At the r²SCAN level, BaPrNpO6 (space group P-31c) shows a valence-band hole effective mass within the ab plane of 7.8 m_e and a c-axis hole effective mass of 2.2 m_e.

According to r²SCAN, KPdHfF7 (space group Pnna) has a c-axis hole effective mass of 8.1 m_e and a hole effective mass along the a axis of 13 m_e.

At the r2SCAN+rVV10 level, BiTaF8 (space group P2_1/m) shows an effective mass of holes in the b direction of 4.2 m_e and a hole effective mass along [101] of 5.3 m_e.

According to r²SCAN, alpha-Mg4B2S6O25 has a valence-band hole effective mass within the ab plane of 14 m_e.

At the r2SCAN+rVV10 level, FrHBr2 (space group C2/c) shows an effective mass of holes in the b direction of 2.3 m_e, a hole mass 2° off [101] of 4.2 m_e and a hole mass 6° off [10−1] of 31 m_e.

At the r²SCAN level, BaZrO3 (space group I4/mcm) shows a valence-band hole effective mass within the ab plane of 2.1 m_e and a c-axis hole effective mass of 1.9 m_e.

According to r²SCAN, Ta2O5 (space group C2/m) has a hole effective mass at 6° from the normal to the ab plane of 0.89 m_e, an effective mass of holes in the b direction of 1.9 m_e and a m_h* (6° from a) of 3.0 m_e.

According to r²SCAN, CuSnSbO6 (space group P4_2nm) has a valence-band hole effective mass within the ab plane of 1.6 m_e and a c-axis hole effective mass of 1.9 m_e.